DFT results

| crystal | system | theory | remark | equilibrium charge state (E_F at the VBM of bixbyite-phase In2O3) [e] | stable charge state with the Fermi level at the conduction band minimum of bixbyite In2O3 [e] |
|---|---|---|---|---|---|
| Zn on In's site near the interface of amorphous Al2O3 on bixbyite In2O3(001) | 3.9 Å into the bixbyite In2O3 from interface 1 | r2SCAN | one site in one model; shallow levels aren't counted | 1 | -1 |